Within LAK on r2SCAN geometries, a Zn atom (bonded to 3 O and 1 H; to 4 O without the defect; 2.05 Å from the defect) at an O vacancy holding two H (charge +2; as one H on metal and a hydroxyl; the missing O was bonded to 1 Ga and 2 Zn; nearest metals Ga at 1.7 Å, Zn at 2.1 Å, Zn at 2.1 Å, Zn at 2.9 Å and Zn at 3.8 Å) in amorphous Ga-Zn oxide (Ga:Zn = 1:1) (remark: such values missed their lab check; a learned potential made the glass) is found to have a C_Q(⁶⁷Zn) of -31.8 MHz.